Computed values

trigonal ordered HgBeSe0.5Te1.5 (P3m1), under biaxial strain of +0.8% in the (10-10) plane by PET-OMAD-S (machine-learned potential) -> energy difference ΔE with respect to the unstrained lattice 0.930 meV/atom, mean biaxial stress (tension positive) 0.713 GPa
CoPd4Ni2Cu (P4mm), +2% biaxial strain in the (001) plane by EAM (force field) -> energy difference ΔE with respect to the unstrained lattice 3.146 meV/atom, mean biaxial stress (tension positive) 1.770 GPa
D022 VAl3 (I4/mmm), under biaxial strain of -1% in the (110) plane by MACE-MPA-0 (machine-learned potential) -> energy difference ΔE with respect to the unstrained lattice 2.954 meV/atom, mean biaxial stress (tension positive) -3.385 GPa
monoclinic Ca2Nb2O7 (C2/m), under biaxial strain of +1% in the (001) plane by GGA-PBEsol -> energy difference ΔE with respect to the unstrained lattice 1.063 meV/atom, mean biaxial stress (tension positive) 1.186 GPa
hexagonal YRu3Si2 (P6/mmm), +2% biaxial strain parallel to (10-10), zero out-of-plane strain by r²SCAN -> energy difference ΔE with respect to the unstrained lattice 17.27 meV/atom, mean biaxial stress (tension positive) 8.449 GPa
trigonal ordered Ga0.5Al0.5Te0.125Se0.875 (P3m1), under biaxial strain of -0.75% in the (0001) plane by PET-MAD-S 1.6+D3(BJ) (machine-learned potential) -> energy difference ΔE with respect to the unstrained lattice 1.036 meV/atom, mean biaxial stress (tension positive) -0.893 GPa
tetragonal Ti2Ru4Ni2Al3Si (I4mm), under biaxial strain of -2% in the (001) plane by PET-OMat-S (machine-learned potential) -> energy difference ΔE with respect to the unstrained lattice 13.42 meV/atom, mean biaxial stress (tension positive) -8.070 GPa
monoclinic ZrTi2SnS8 (C2/m), strained +3% in shear between [010] and [001] by PET-MAD-S 1.6 (machine-learned potential) -> energy difference ΔE with respect to the unstrained lattice 1.148 meV/atom, shear stress 0.599 GPa
trigonal Mg3Pd4Ga2 (P-3m1), under biaxial strain of -1.2% in the (0001) plane by SOGGA (remark: doubtful) -> energy difference ΔE with respect to the unstrained lattice 3.512 meV/atom
TaHf7N4 (P3m1), +1.6% biaxial strain in the (0001) plane by PET-OMat-S (machine-learned potential) -> energy difference ΔE with respect to the unstrained lattice 8.512 meV/atom, mean biaxial stress (tension positive) 5.431 GPa
rhombohedral GaAl3BP5 (R3m), under biaxial strain of -1% in the (10-10) plane by PET-MAD-S 1.6 (machine-learned potential) -> energy difference ΔE with respect to the unstrained lattice 2.103 meV/atom, mean biaxial stress (tension positive) -1.892 GPa
CuAg3V4O12 (Immm), -1.5% biaxial strain in the (001) plane by GGA-PBEsol -> energy difference ΔE with respect to the unstrained lattice 6.439 meV/atom, mean biaxial stress (tension positive) -6.641 GPa